compound & symmetry & system & functional & remark & E$_f$ [eV/atom] & experiment \\
\hline
Ir$_2$Sn & Pnma, No. 62 & - & HSE06 & - & -0.09 & - \\
MoNi3 & Pmmm & - & r2SCAN & - & 0.04 & - \\
Ni$_{12}$Ag$_3$Sn & P4/mmm, No. 123 & - & TM & doubtful: it includes the strain energy of another functional's geometry & 0.12 & - \\
Hf$_3$CoNi$_2$Si$_3$ & P3m1, No. 156 & - & PBEsol & - & -0.51 & - \\
SnHg$_2$ZnTe$_4$ & R3m, No. 160 & - & optPBE-vdW & doubtful: it includes the strain energy of another functional's geometry & -0.12 & - \\
Hg$_3$Mg$_5$S$_7$Se & P3m1, No. 156 & - & r2SCAN & - & -1.07 & - \\
BaCoGa$_6$ & P4/mmm, No. 123 & - & optB88-vdW & doubtful: it includes the strain energy of another functional's geometry & -0.33 & - \\
TaPt6Sn & P4/mmm & - & HSE06 & - & -0.69 & - \\
SrAuO$_2$ & P4/mmm, No. 123 & - & RPA@r2SCAN & - & -1.52 & - \\
ZrTe5 & Cmcm & - & LDA & doubtful: it includes the strain energy of another functional's geometry & -0.48 & - \\
Hg3Zn2S5 & R3m & - & GAM & - & -0.21 & - \\
KCaSbBr$_2$Cl$_4$ & C2, No. 5 & - & PET-OMat-S (machine-learned potential) & - & -1.73 & - \\
InAl4BN6 & Cm & - & r2SCAN & - & -1.08 & - \\
CaPdSn$_6$ & P4/mmm, No. 123 & - & AM05 & - & -0.24 & - \\
Ba3Lu2O6 & I4/mmm & - & vdW-DF2 & doubtful: it includes the strain energy of another functional's geometry & -3.49 & - \\
hexagonal CaH$_2$ & - & relaxed from Cmcm & LDA & - & -0.70 & CaH2 (Pnma): formation enthalpy = -186.2 kJ/mol (298 K) \\
Mg3Hg2Se5 & I-4m2 & - & r2SCAN & - & -0.97 & - \\
Mg$_4$Pd$_3$Zn & R$\bar{3}$m, No. 166 & - & optPBE-vdW & - & -0.60 & - \\
Sr$_2$Pt$_3$CuSn$_4$ & P$\bar{4}$m2, No. 115 & - & PET-OMat-S (machine-learned potential) & - & -0.68 & - \\
Y$_2$NiO$_4$ & Cmce, No. 64 & - & PBE+U & - & -3.08 & - \\
Ca$_8$Co & Fm$\bar{3}$m, No. 225 & - & TPSS & doubtful: it includes the strain energy of another functional's geometry & 0.09 & - \\
CdCuTiSe4 & I-4 & - & TM & - & -0.44 & - \\
LuCdSn$_2$ & P4/nmm, No. 129 & - & PBEsol & - & -0.43 & - \\
IrPt$_2$Si$_4$ & C2/m, No. 12 & - & r2SCAN & - & -0.57 & - \\